DFT results

At the SevenNet-0 (machine-learned potential) level, Zr<sub>3</sub>Ir<sub>2</sub>Cu (space group P4/mmm) shows an elastic constant C11 of 151.2 GPa, an elastic constant C12 of 158.0 GPa, an elastic constant C13 of 120.6 GPa, an elastic constant C33 of 144.7 GPa and an elastic constant C44 of 31.07 GPa.